DFT results

The reaction [C6H13S]* + Mo(CO)6 → [C6H13S]Mo(CO)5* + CO at a full inhibitor layer of hexanethiol (bound by HexSH → C6H13S* + ½ H2; 5.6 per nm²), less one molecule per cell, on clean TiN (100) facet (1.78 nm² slab cell, gas phase at 10 Pa) was studied in transition-state theory on rev-vdW-DF2//r²SCAN+rVV10 (remark: not checked against measurements; a higher saddle may lie on the way; from a constrained structure, not a true saddle; other bonds change too; with estimated vibrations), where its log10 of the backward rate constant (s⁻¹) at 250 °C equals 9.6.

Within transition-state theory on optB88-vdW//r²SCAN+rVV10, the reaction C2F3O* → CF3* + CO* at a full inhibitor layer of CF3COOH (bound by CF3COOH → C2OF3* + O* + ½ H2; 3.4 per nm²) on pristine W(110) (1.48 nm² of surface per supercell) (remark: r2SCAN+rVV10 missed its lab check on layers' densities and losses; the products may lie far above their lowest places; with estimated vibrations) is found to have a log10 of the backward rate constant (s⁻¹) at 250 °C of 6.1.